Computed values

optB88-vdW//rev-vdW-DF2 run on atomic O on C2H5-precovered Ru(0001) (2.9 C2H5/nm²), periodic surface cell of 1.02 square nanometres (remark: the same calculation in rev-vdW-DF2 missed its lab check on clean surfaces; the search may have missed a lower arrangement of the layer) finished: formation energy referenced to gas-phase H2O and H2 = -0.67 eV, ΔE_ads relative to the clean surface (positive = weaker adsorption) = 0.02 eV